Computed values

[DFT (PBE)] Cs3TeI in Pnma: volumetric mass density = 3.01 g/cm^3, formation energy ΔEcp relative to the most competing phases = 52 meV per atom, cohesive energy of the solid = 2.38 eV/atom
[PBEsol, harmonic] BaRuH8 in I-4m2: softest optical mode frequency at q = 0 in GGA-PBEsol (negative if unstable) = 84 1/cm, PBEsol wavenumber of the highest mode at q = 0 with no LO-TO correction = 2003 1/cm, min ωph(q) over cell-doubling q (PBEsol, < 0 if imaginary) = -19 1/cm, most negative imaginary-mode wavenumber calculated with the PBEsol functional (0 if none) = -19 1/cm, maximum phonon frequency (PBEsol) = 2018 1/cm
[DFT (PBEsol)] tetragonal Li4S4Sn in P-42_1c: computed Eg = 2.2 eV [experiment: Li4S4Sn (orthorhombic, Pnma): band gap 3.54 eV]
[r2SCAN meta-GGA] orthorhombic CuSeTl in Pnma: magnetic moment per atom = 0.0 μB per atom